HSE06 gives Sc6O (P-31m) (under uniaxial strain of -1.5% in the [0001] direction) a theoretical band gap of 0.00 eV.
r2SCAN predicts that NbBiSr2O6 (C2/m) has a hole mass (harmonic mean over directions) of 0.458 m_e.
PET-OMat-S (machine-learned potential) gives TlMgF3 fluoroperovskite (under 2 GPa pressure) a volume of 13.9 Å³ per atom.
rVV10 predicts that InGaAt6 (C2) has a volume of 41.4 Å³ per atom.
LDA gives HfMgF6 (R-3) (remark: doubtful: it includes the strain energy of another functional's geometry) a formation energy of -3.97 eV per atom.
r2SCAN+rVV10 gives Fe5S4 (I4/m) a magnetic moment of 1.86 μB per atom.
SevenNet-0 (machine-learned potential) gives CuAgAsO4 (I-4) (sheared by +3% between the [100] and [001] axes) a lowest optical phonon at the zone centre (negative if imaginary) of 20.59 cm⁻¹.
r2SCAN gives MgO (Fm-3m) a static dielectric constant of 9.7. Experiment gives it a static permittivity of 10 (NaCl type, at 1 MHz).